FrAuSe [Cmcm]; PBEsol; formation energy: -0.67 eV/atom
Fr6Se2IBr [No. 187]; r2SCAN; mean electron effective mass: 0.31 m_e
Sc2InAlN4 (scandium indium aluminum nitride) [No. 166], ε_[0001] = -1%, uniaxial; PBEsol; energy relative to the unstrained cell: 1.326 meV/atom; uniaxial stress, positive in tension: -3.846 GPa
Ag2AlBS4 [I-4], -0.75% biaxial strain in the (001) plane; r2SCAN; lowest optical phonon at the zone centre (negative if imaginary): 37.63 cm⁻¹; mean electronic relative permittivity: 6.074; long-wavelength refractive index (mean over directions): 2.465; birefringence (extraordinary less ordinary index): -0.088
TeS [P1], -1% biaxial strain in the (001) plane; PBEsol; volume: 25.8 Å³/atom
MgSiO3 [R3c]; PBEsol; theoretical band gap: 5.41 eV; vs observed: MgSiO3 (enstatite, Pbca): band gap = 8.8 eV (300 K, normal-incidence specular reflectance)
BeBa3N2O [No. 123]; r2SCAN; volume: 20.7 Å³/atom
Ta-Pt-Al compound TaPtAl [No. 216], same cell size and shape as TaPtGa; DD-r2SCANH; theoretical band gap: 1.01 eV
ordered Mg0.2Cd0.8Se [No. 82]; HSE06 (remark: doubtful: it includes the strain energy of another functional's geometry); formation energy: -0.89 eV/atom
Pd2Te2SeS [Pm]; PBEsol; phonon-limited resistivity at 300 K: 25.6 μΩ cm
ordered GaTe0.5Se0.5 [No. 160], +3% (0001) biaxial strain; LDA; volume: 26.9 Å³/atom
Zn2Ga3AlO8 (zinc gallium aluminum oxide) [No. 166], -3% (0001) biaxial strain; r2SCAN (remark: doubtful: two programs disagree under PBEsol); energy relative to the unstrained cell: 25.18 meV/atom